A Ga atom (bonded to 4 O at 1.77 to 1.92 Å) in reduced-density amorphous InGaZnO₄ (ρ = 5.53 g cm⁻³) (quenched sample no. 2, free of defects) was studied in HSE06 on r2SCAN geometries (remark: such values missed their lab check; a learned potential made the glass), where its nuclear quadrupole coupling constant C_Q of ⁷¹Ga equals 22.2 MHz.